Ca2VO3 in Immm, no. 71, point defect N_O (site 1 of 2), 1 of 24 replaced by HSE06 hybrid DFT → lattice constant a 3.267 Å, lattice constant b 4.636 Å, lattice constant c 9.778 Å, mean distance from the doped site to its 6 nearest neighbours 2.273 Å, change in volume per atom 0.126 %
Pb7SSe2Te4 in P1, no. 1, point defect Cl_Te (site 4 of 4), 1 of 8 replaced by SG4 (remark: doubtful: it includes the strain energy of another functional's geometry) → substitution energy -0.5 eV
MgHgZn2S4 in I-42m, no. 121, point defect In_Hg, 1 of 4 replaced by HSE06 hybrid DFT (remark: doubtful: a missing or small moment may come from starting with too little spin, or none) → calculated widest gap near the Fermi level 2.427 eV, calculated gap between filled and empty levels 0.000 eV
BaSrCrO4 in P21/m, no. 11, (010) face, 5.8 Å slab by r²SCAN+rVV10 (remark: doubtful: it includes the strain energy of another functional's geometry) → surface energy 0.7 J/m2
EuRu2Si2 in I4/mmm, no. 139 by HSE12 → net magnetic moment 1.4 μB/atom
TiTaMoIr in F-43m, no. 216 by DFT (PBEsol) → density of states within about 0.2 eV of the Fermi level 0.302 states/eV per atom, mean Fermi velocity 4.825 10⁵ m/s, shear modulus (Hill average) 122.7 GPa, Young's modulus (Hill average) 317.0 GPa, elastic constant C11 467.8 GPa, elastic constant C12 146.5 GPa
Ti2NbSb in P4/mmm, (110) surface, 7.3 Å film by r²SCAN+SOC → work function 4.2 eV
Ni7Si in Fm-3m, no. 225 by rVV10 (remark: doubtful: the average over energy may be far from the value at the Fermi level itself, and can even change the other way) → spin polarisation near the Fermi level -37.80 %
NiBiTe in P3m1, no. 156, point defect Sb_Bi, 1 of 9 replaced by DFT (PBEsol) → substitution energy -0.1 eV
Sc3Zn9Al2 in C2/m, no. 12, neutral point defect Vac_Zn (5-fold site), 28-site supercell, all Δμ = 0 relative to the elemental phases by TM (remark: doubtful: it includes the strain energy of another functional's geometry) → formation energy 1.4 eV
full-Heusler MnCo2Ge, point defect Al_Mn, 1 of 8 replaced by r2SCAN meta-GGA (remark: doubtful: the average over energy may be far from the value at the Fermi level itself, and can even change the other way) → spin polarisation near the Fermi level 52.94 %
Mn2Ge in P-62m, no. 189, (10-10) face, 5.6 Å slab by MACE-MPA-0 (machine-learned potential) → surface energy 1.5 J/m2
MgScRhPt in F-43m, (110) surface, 6.7 Å film by DFT (PBEsol) → density of states within about 0.2 eV of the Fermi level 0.453 states/eV per atom
Co2PtNi2 in C2/m by r2SCAN meta-GGA (remark: doubtful: it includes the strain energy of another functional's geometry) → formation energy -0.1 eV/atom
YRhPdIn in F-43m, no. 216, (110) face, 4.7 Å slab by r2SCAN meta-GGA → surface energy 1.0 J/m2
Ag4Al5 in P-1, no. 2 by EAM (force field) (remark: without LO-TO splitting) → highest zone-center phonon frequency 255 cm-1
Heusler LiNi2Ge, point defect Mn_Ni, 1 of 16 replaced by r²SCAN+rVV10 → density of states within about 0.4 eV of the Fermi level 0.515 states/eV per atom, spin polarisation near the Fermi level -8.47 %, net spin moment of the cell 5.965 μB, largest spin moment on one atom 3.676 μB
Mg2Cd3S4Se in R3m, (11-20) surface, 8.2 Å film by HSE06 hybrid DFT → electron affinity 3.6 eV
Zr2Sn2S3Se5 in P3m1, neutral Sn-on-S antisite (site 3 of 3), 36-atom cell by DFT-LDA → net spin moment of the cell 0.000 μB, largest spin moment on one atom 0.000 μB
W2Mo8Cr in C2/m, no. 12, (100) face, 7.6 Å slab by HSE06 hybrid DFT (remark: doubtful: it includes the strain energy of another functional's geometry) → surface energy 4.0 J/m2
Co2Pt2PdNi in P4mm, no. 99, point defect Ru_Co (next to 4 Co and 8 Pt), 25% Ru-doped by LDA (VWN) → density of states within about 0.4 eV of the Fermi level 1.368 states/eV per atom, spin polarisation near the Fermi level -33.32 %, net spin moment of the cell 7.724 μB, largest spin moment on one atom 1.827 μB
TiPdNiGa in F-43m, (110) surface, 6.4 Å film by r2SCAN meta-GGA → mean distance to the nearest neighbour 2.529 Å, distance between the film's outermost nuclei 4.291 Å, shortest distance between two atoms 2.447 Å
MnFeRh4Al2 in P4/mmm, no. 123, neutral point defect Vac_Al (site 1 of 2), simulation box of 32 atoms by r2SCAN meta-GGA → density of states within about 0.4 eV of the Fermi level 0.478 states/eV per atom, spin polarisation near the Fermi level 45.34 %, net spin moment of the cell 34.6 μB, largest spin moment on one atom 3.746 μB
Bi3Se3O in P63/m, no. 176 by HSE06 hybrid DFT (remark: doubtful) → density of states within about 0.4 eV of the Fermi level 0.268 states/eV per atom
ZrPdSn in P63/mmc, no. 194, neutral point defect Pd_Sn, simulation box of 36 atoms by r2SCAN meta-GGA → mean outward shift of the defect site's first shell of neighbours -0.026 Å, largest shift of a host atom 0.297 Å
CuCoS2 in R-3m, no. 166, (11-20) face, 5.0 Å slab by HSE06 hybrid DFT (remark: doubtful: it includes the strain energy of another functional's geometry) → surface energy 0.9 J/m2
YbRu2Si2, (100) film, about 8 Å thick, with Co for the outermost Ru by DFT (PBEsol) → mean distance to the nearest neighbour 2.404 Å, height between the outermost atoms 6.159 Å, distance from a replaced site to the nearest atom of the rest of the film 2.225 Å
Co3PtNi3 in P63/m, no. 176, (10-10) face, 11.5 Å slab by DFT (PBEsol) → net magnetic moment 1.1 μB/atom
Ga5Al3P5As3 in P1, no. 1, neutral point defect F_i, simulation box of 32 atoms by DFT (PBEsol) → calculated widest gap near the Fermi level 0.452 eV, calculated gap between filled and empty levels 0.000 eV
La2STe2 in Cmc21, no. 36, point defect Bi_Te (10-fold site), 1 of 12 replaced by PET-OMat-S+D3(BJ) (machine-learned potential) → substitution energy 2.2 eV
ZrAuGe2 in P4/nmm, no. 129 by DFT (PBEsol) (remark: without LO-TO splitting) → highest zone-center phonon frequency 219 cm-1
ScOBr in Pmmn, no. 59, free-standing 2D crystal, 1-layer by r²SCAN+D3(BJ) → ionization energy 7.6 eV